Computed values

compound, case, functional, remark, mean bond length ⟨r⟩ of the stretching bonds [Å], Cartesian harmonic force constant k coupling the two atoms along their bond [eV/Å²], relative contribution of the named vibration to the band [%]
α-cristobalite SiO2(101) with 4.9 single silanols per nm², "band of the Si-O stretch of OH bonded to Si (mixed with the bend of OH bonded to Si; the lower in wavenumber of 2 such; one mode per cell) at the reacting site after the step O-H* + Ru(EtCp)(dmpd) → O-Ru(dmpd)* + EtCpH (dmpd = 2,4-dimethylpentadienyl), 1.6 nm² cell", r²SCAN+rVV10, the product may have lower forms, 1.622, 26.8, 34